formula, symmetry, lab value, functional, K0 [GPa]
Cr2Rh2N, P4/mmm, -, r2SCAN, 207
Ti₆VO₁₂, "R3̄, no. 148", -, r2SCAN, 198
Hf3Ni4Si4, Immm, -, r2SCAN, 189
SiTeS, "P1̄, no. 2", -, r2SCAN, 10
TiCuIn, "Cmcm, no. 63", -, r2SCAN, 110
ferroelectric LiNbO₃, -, "bulk modulus 115.4 GPa (single crystal, 298 K, constant E, Reuss value from measured single-crystal elastic constants)", r2SCAN, 117
Sr₆CdZr(BO₃)₆, "R3̄, no. 148", -, r2SCAN, 77
V₆Mo, "R3̄, no. 148", -, r2SCAN, 205
CdZnGe₂P₄, "I4̄, no. 82", -, r2SCAN, 79
Cs2Pt3Se4, Fmmm, -, r²SCAN+rVV10, 28
Sr₂NiSi, "R3m, no. 160", -, PBEsol, 26
Ca₂AgSi₃, "Fmmm, no. 69", -, r2SCAN, 68
YNiAl₄, "Cmcm, no. 63", -, r2SCAN, 100
kyanite-type Al₂GeO₅, -, -, r2SCAN, 176
double perovskite Sr₂CdWO₆, "P2₁/c, no. 14", -, r2SCAN, 137
Au2GeTe2Se, Imm2, -, r²SCAN+rVV10, 59
Co₂Ge₃, "C2/c, no. 15", -, r2SCAN, 131
chalcopyrite ZnSnAs₂, -, -, r²SCAN+rVV10, 65
MgFe(CO₃)₂, "R3̄, no. 148", -, r²SCAN+U, 121
Y3BiO7, Cmcm, -, r2SCAN, 157
UNbC₂, "R3̄m, no. 166", -, r2SCAN, 217
SrCuBi, P63/mmc, -, r²SCAN+rVV10, 49
warwickite MgGaO(BO₃), -, -, r²SCAN+rVV10, 168
Ag₅In₂Cl₁₂, "C2/m, no. 12", -, r2SCAN, 27